Computed values

Task: estimate the HSE06 on r2SCAN geometries result for an O atom (bonded to 1 In, 1 Ga and 1 Zn at 1.85 to 2.08 Å) in amorphous InGaZnO4 of low density (5.53 g/cm³) (defect-free, quenched sample 4) (remark: such values missed their lab check; a learned potential made the glass).
Answer: oxygen-17 quadrupolar coupling C_Q 3.85 MHz

Q: What does HSE06 on r2SCAN geometries give for an O atom (bonded to 1 In, 1 Ga and 1 Zn; 3.92 Å from the defect) at an O vacancy (charge +2; the missing O was bonded to 2 Ga and 1 Zn; nearest metals Zn at 2.2 Å, Ga at 2.3 Å, Ga at 2.3 Å, Ga at 3.0 Å and Ga at 3.2 Å) in amorphous indium gallium zinc oxide with an atomic ratio of In:Ga:Zn = 1:2:1 (remark: such values missed their lab check; a learned potential made the glass)?
A: The oxygen-17 quadrupolar coupling C_Q is 4.72 MHz.

Task: estimate the r²SCAN result for an O atom (bonded to 1 In and 2 Ga; to 2 In and 1 Ga without the defect; 3.58 Å from the defect) at an O vacancy holding one H (charge -1; as H on metal; the missing O was bonded to 1 In and 2 Ga; nearest metals In at 1.5 Å, Ga at 1.7 Å, Ga at 2.7 Å, Ga at 3.5 Å and In at 3.7 Å) in In-Ga-O in the amorphous phase (In:Ga at. ratio 1:1) (remark: such values missed their lab check; a learned potential made the glass; metals trap two of the electrons, and in HSE06 such forms are almost never as stable as charge +1).
Answer: oxygen-17 quadrupolar coupling C_Q 4.01 MHz and quadrupolar asymmetry parameter ηQ 0.31